| Compound | Space group | Functional | Result |
|---|---|---|---|
| BaCu2F8 | I-4 | r2SCAN | m*_DOS (electrons) 21 mₑ; effective conduction band density of states (300 K) 2.3e+21 cm^-3; splitting between the lowest and second-lowest conduction bands 0.00 eV; DOS effective mass m*_DOS (holes) 29 mₑ; effective valence band density of states (300 K) 3.9e+21 cm^-3; energy offset between the first and second valence bands 0.00 eV |
| CaAsO3 | P-1 | r2SCAN | m*_DOS (electrons) 3.7 mₑ; effective conduction band density of states (300 K) 1.8e+20 cm^-3; splitting between the lowest and second-lowest conduction bands 0.27 eV; hole effective mass 4.5 mₑ; DOS effective mass m*_DOS (holes) 7.1 mₑ; effective valence band density of states (300 K) 4.7e+20 cm^-3 |